First-principles data

elemental silicon-I, defect pair of a Ni interstitial defect and B on a lattice site, C3v-symmetric defect, net charge -1 by RPBE at r²SCAN's lattice (remark: further local modes may be missing) => B–Ni bond length at the defect (64-site supercell, single k-point) 2.046 Å
amorphous 5:1:6 indium-gallium-zinc oxide, O atom (bonded to 1 Ga and 2 Zn; 1.99 Å from the defect) at interstitial H (charge +1; as a hydroxyl; nearest metals Zn at 2.6 Å, Ga at 2.7 Å, Zn at 2.8 Å, Zn at 2.8 Å and In at 2.9 Å) by HSE06 on r²SCAN geometries (remark: such values missed their lab check; a learned potential made the glass) => nuclear quadrupole coupling constant C_Q of ¹⁷O -2.66 MHz